Computed values

optPBE-vdW run on Ti3SSe5 (P3m1) finished: ΔE_f = -1.21 eV per atom
HSE06 run on ZrW2Si2 (P4/mbm) finished: ΔE_f = -0.23 eV per atom
r2SCAN+SOC run on GaAlAuPt3Mg4 (P1) finished: cell volume per atom = 17.6 A^3/atom
r²SCAN run on AlMnIr2 (P4/mmm) finished: cell volume per atom = 13.8 A^3/atom
r²SCAN run on In3Al3P5Bi (Cm) finished: lowest zone-centre optic mode frequency (negative when imaginary) = 39.76 cm^-1
PBEsol run on PbTl2HgCl4 (C2/m) finished: theoretical band gap = 1.62 eV
optB88-vdW run on SrMgAg2Ga2 (P-3m1) finished: cell volume per atom = 22.1 A^3/atom
r2SCAN+D3(BJ) run on MoLiNa2F6 (Fm-3m) finished: net spin moment = 0.30 Bohr magnetons per atom
HSE06 run on Sn2AlIn (P4/mmm) finished: density of electronic states g(E) within roughly 0.2 eV on either side of the Fermi level = 0.421 states/eV per atom, average v_F = 11.77 10⁵ m/s
HISS run on bcc Na, biaxial ε_∥ = -2.25%, (111) plane finished: density of electronic states g(E) within roughly 0.2 eV on either side of the Fermi level = 0.409 states/eV per atom, average v_F = 12.10 10⁵ m/s
optB88-vdW run on Pd3Ag (Pm-3m) (remark: doubtful) finished: average v_F = 2.946 10⁵ m/s
PBEsol run on Al2STe2 (Imm2) finished: mean high-frequency relative permittivity = 7.053, long-wavelength refractive index n_∞ averaged over polarisation directions = 2.656